First-principles data

GaAu2BaSi [Cmme]
functional: HSE12s
DOS within ~0.4 eV of EF: 0.429 states/eV per atom